ordered Sn0.1Si0.4Ge0.5 in Cm, No. 8
functional: GFN1-xTB (tight binding)
bulk modulus B_0: 75 GPa

yttrium tantalate in C2/m, No. 12
functional: MACE-MPA-0+D3(BJ) (machine-learned potential)
bulk modulus B_0: 148 GPa

α-arsenic
functional: r²SCAN+rVV10
bulk modulus B_0: 44 GPa
observed: bulk modulus = 59 GPa

Mn2Co4SnSb in R-3m, No. 166
functional: PET-OMat-S (machine-learned potential)
bulk modulus B_0: 169 GPa

TaW3S8 in Pmm2
functional: GFN1-xTB (tight binding)
bulk modulus B_0: 63 GPa

Ti2Si3C5 in P3m1, No. 156
functional: PET-OMat-S (machine-learned potential)
bulk modulus B_0: 181 GPa

ordered Mg0.5Zn0.5Sc2O4 in F-43m, No. 216
functional: rigid-ion Morse (force field)
bulk modulus B_0: 163 GPa

rock-salt cesium fluoride
functional: r2SCAN meta-GGA
bulk modulus B_0: 26 GPa
observed: bulk modulus = 23.5 GPa (NaCl structure, 298 K, adiabatic)

ordered InAs0.25P0.75 in P-43m, No. 215
functional: r2SCAN meta-GGA
bulk modulus B_0: 65 GPa

SrSn2Si2 in P-3m1, No. 164
functional: MACE-MPA-0 (machine-learned potential)
bulk modulus B_0: 43 GPa

HfOS in P213
functional: DFT (PBE)
bulk modulus B_0: 138 GPa

InGaAlN3 in P3m1, No. 156
functional: DFT (PBEsol)
bulk modulus B_0: 168 GPa

InGa2As2Sb in P3m1, No. 156
functional: MACE-MPA-0 (machine-learned potential)
bulk modulus B_0: 51 GPa

ordered ZnScAl0.5Ga0.5O4 in Pm, No. 6
functional: MACE-MPA-0 (machine-learned potential)
bulk modulus B_0: 163 GPa

PdNiSi2 in P4mm, No. 99
functional: PET-OMat-S (machine-learned potential)
bulk modulus B_0: 160 GPa

ordered Na0.5Li0.5AuGe in Imm2, No. 44
functional: PET-OMat-S (machine-learned potential)
bulk modulus B_0: 52 GPa

ScGa2Al5N8 in P-42m
functional: PET-MAD-S 1.6 (machine-learned potential)
bulk modulus B_0: 190 GPa

fcc nickel, face-centered cubic starting structure
functional: DFT-LDA
bulk modulus B_0: 259 GPa
observed: bulk modulus = 176 GPa (fcc, polycrystal)

Ge2N2O in C2/m, No. 12
functional: DFT (PBE)
bulk modulus B_0: 185 GPa

Pb3ZrTi2O9 in P4mm, No. 99
functional: MACE-MPA-0 (machine-learned potential)
bulk modulus B_0: 63 GPa

Al4AsP3 in P-43m
functional: DFT-LDA
bulk modulus B_0: 86 GPa

GeCuPF in P4/mmm, on the lattice of SnCuPF
functional: DFT (PBE)
bulk modulus B_0: 32 GPa

MnFePt6 in P4/mmm, No. 123
functional: MACE-MPA-0 (machine-learned potential)
bulk modulus B_0: 238 GPa

alpha-tin in Fd-3m, No. 227
functional: DFT-LDA
bulk modulus B_0: 45 GPa
observed: bulk modulus = 42.5 GPa (semiconducting form)

AlB4N5 in R3m, No. 160
functional: PET-MAD-S 1.6 (machine-learned potential)
bulk modulus B_0: 311 GPa

ordered Mg0.4Zn0.6S0.8Se0.2 in R3m, No. 160
functional: PET-MAD-S 1.6+D3(BJ) (machine-learned potential)
bulk modulus B_0: 67 GPa

In2Ga4AlP7 in Imm2, No. 44
functional: GFN1-xTB (tight binding)
bulk modulus B_0: 71 GPa

In4PAs2Sb in Pmm2
functional: DFT (PBEsol)
bulk modulus B_0: 54 GPa

HfNbO4 in R-3m, No. 166
functional: SevenNet-l3i5 (machine-learned potential)
bulk modulus B_0: 254 GPa

NbTaC2 in P4/mmm, on the lattice of ZrTaC2
functional: DFT (PBEsol)
bulk modulus B_0: 248 GPa

SnSi4C5 in P3m1
functional: GFN1-xTB (tight binding)
bulk modulus B_0: 199 GPa

InGa5As5Sb in P3m1
functional: GFN1-xTB (tight binding)
bulk modulus B_0: 58 GPa